PBEsol ΔSCF on r2SCAN+rVV10 geometries run on bare CoSi2(111), ending in a Si-Co-Si trilayer, surface Co atom (bonded to 7 Si, and to Al of the adsorbate; 0.5 Å below the adsorbate-free surface's top heavy atom) beside reacted AlH3(NMe3) (split into C3H11AlN (on Co and Si) and H (on Co)), coverage 0.91 per nm² (remark: its lab check passed, but had no case like this; its calibration, in a metal, may not carry over; other products may be lower) finished: binding energy Eb of the cobalt 2p3/2 level with respect to the Fermi energy after calibration to one experimental line = 778.68 eV
r2SCAN ΔSCF on r2SCAN+rVV10 geometries run on Co(0001) (clean surface), surface Co atom (bonded to 9 Co, and to O and C of the adsorbate; 0.1 Å above the adsorbate-free surface's top heavy atom; one of 2 alike) beside the adsorbed product of the step Ru(dmbd)(CO)3 → Ru(dmbd)(CO)2* + CO* (dmbd = 2,3-dimethylbutadiene), 1.19 nm⁻² coverage (remark: its lab check passed, but had no case like this; its calibration, in a metal, may not carry over; the product may have lower forms; about the mean of a spin-split line) finished: binding energy Eb of the cobalt 2p3/2 level with respect to the Fermi energy after calibration to one experimental line = 778.37 eV